First-principles data

Co3CuSn4 (space group P3m1, no. 156) | r²SCAN+rVV10 | largest spin moment on one atom: 2.057 μB
CsK2MnS4 (space group I-42m, no. 121) | r²SCAN | largest spin moment on one atom: 2.023 μB